Simulation summary

1. Al4B3N6P [R3m]: r2SCAN electron effective mass 0.55 m_e
2. Cd₄MgS₄Te [Imm2, orthorhombic]: TASK electron effective mass 0.22 m_e
3. C₄H₂₀Cl₆Ir₂O₆ [P1̄, triclinic]: r2SCAN+D3(BJ) (remark: doubtful) electron effective mass 3.98 m_e
4. CdS [P3m1, trigonal]: PBEsol electron effective mass 0.11 m_e [experiment: CdS (wurtzite, zincblende): electron mass 0.21 m_e (300 K)]